DFT results

Task: estimate the HSE06 result for a mercury-on-indium substitution (Hg_In) in zinc-blende InAs (space group F-43m, No. 216) (site fraction 1/16) (remark: doubtful).
Answer: substitution energy 1.57 eV

Task: estimate the HSE06 result for a tungsten-on-niobium substitution (W_Nb) in NbGe2 (space group P6422, No. 181) (site fraction 1/9).
Answer: substitution energy 1.57 eV

Q: What does vdW-DF3-opt2 give for Au substituting for Pd (next to 4 Ag, 2 Nb and 6 Pd) in NbPd5Ag2 (space group I4/mmm) (1 in 20) (remark: doubtful: it includes the strain energy of another functional's geometry)?
A: The substitution energy is 0.24 eV.

Q: What does PET-OMat-S (machine-learned potential) give for a cadmium-on-indium substitution (Cd_In) in Ti3In (space group Pm-3n, No. 223) (site fraction 1/8)?
A: The substitution energy is 0.60 eV.

Q: What does HSE06 give for an oxygen-on-nitrogen substitution (O_N) (next to 1 Al, 1 In and 4 Sc) in Sc5In2AlN8 (space group C222, No. 21) (site fraction 1/16) (remark: doubtful: it includes the strain energy of another functional's geometry)?
A: The substitution energy is -2.05 eV.

Q: What does r²SCAN give for a nitrogen-on-carbon substitution (N_C) in YMn2Al2C (space group P4/mmm, No. 123) (site fraction 1/4)?
A: The substitution energy is -0.52 eV.

Q: What does MACE-MPA-0 (machine-learned potential) give for a hafnium-on-titanium substitution (Hf_Ti) (5-fold site) in Ti2Ge (space group P4/nmm, No. 129) (site fraction 1/16)?
A: The substitution energy is -0.10 eV.

Q: What does WC give for a lead-on-cadmium substitution (Pb_Cd) in zinc-blende CdTe (space group F-43m, No. 216) (site fraction 1/16) (remark: doubtful: it includes the strain energy of another functional's geometry)?
A: The substitution energy is 0.78 eV.

Q: What does PET-MAD-S 1.6 (machine-learned potential) give for a hafnium-on-titanium substitution (Hf_Ti) (3-fold site) in Ti4W4C5 (space group R3m, No. 160) (site fraction 1/8)?
A: The substitution energy is 0.26 eV.

Q: What does SevenNet-l3i5 (machine-learned potential) give for P substituting for S (next to 2 Ca and 4 Sn) in CaSn3S4 (space group Cmmm) (1 in 16) (remark: doubtful: the cells may differ in a second way, such as a distortion that only some of them made, so their differences needn't come from the stated change)?
A: The substitution energy is 0.93 eV.

Task: estimate the PET-OMAD-S (machine-learned potential) result for a tantalum-on-niobium substitution (Ta_Nb) (site 1 of 5) in Nb14MoRh (space group P4/mmm, No. 123) (site fraction 1/28).
Answer: substitution energy 0.03 eV

Task: estimate the r²SCAN result for a hafnium-on-tungsten substitution (Hf_W) in WAlO4 (space group C2/m, No. 12) (site fraction 1/8).
Answer: substitution energy -3.53 eV

Q: What does PBEsol give for a strontium-on-calcium substitution (Sr_Ca) in CaMgAl4 (space group F-43m, No. 216) (site fraction 1/8)?
A: The substitution energy is 0.33 eV.

Q: What does HSE06 give for a nitrogen-on-sulfur substitution (N_S) in beta-HgS (site fraction 1/16)?
A: The substitution energy is 4.39 eV.

Q: What does r2SCAN+rVV10 give for an aluminum-on-zinc substitution (Al_Zn) (12-fold site) in Zr3Zn3N (space group Fd-3m, No. 227) (site fraction 1/12)?
A: The substitution energy is -0.42 eV.

Q: What does r²SCAN give for a palladium-on-ruthenium substitution (Pd_Ru) in Nb4VRu (space group P4/mmm, No. 123) (site fraction 1/4)?
A: The substitution energy is 0.73 eV.

Q: What does LDA give for Se substituting for N in Mg3AuN (space group Pm-3m) (1 in 8) (remark: doubtful: it includes the strain energy of another functional's geometry)?
A: The substitution energy is 2.98 eV.

Task: estimate the PET-OMat-S (machine-learned potential) result for Mo substituting for Nb in NbFe4Rh (space group F-43m) (1 in 4).
Answer: substitution energy 0.65 eV

Q: What does HSE06 give for a silicon-on-tin substitution (Si_Sn) in Mg2Sn2GeO8 (space group C2/m, No. 12) (site fraction 1/4)?
A: The substitution energy is -3.61 eV.

Q: What does PBEsol give for O substituting for N in Ca2IrInN (space group P4/mmm) (1 in 6)?
A: The substitution energy is -1.68 eV.

Q: What does PBEsol give for a rubidium-on-strontium substitution (Rb_Sr) in SrSnO3 (space group Imma, No. 74) (site fraction 1/6)?
A: The substitution energy is 4.93 eV.

Q: What does OFR2 give for Ge substituting for C (5-fold site) in rhombohedral Al4C3 (space group R-3m) (1 in 27) (remark: doubtful: it includes the strain energy of another functional's geometry)?
A: The substitution energy is 4.10 eV.

Q: What does r²SCAN give for a bismuth-on-magnesium substitution (Bi_Mg) in ordered Mg0.75Hg0.25S (space group P-43m, No. 215) (site fraction 1/12)?
A: The substitution energy is 4.64 eV.

Task: estimate the PBEsol result for As substituting for Te (site 1 of 2) in CsLaTe2 (space group R3m) (1 in 14).
Answer: substitution energy 2.14 eV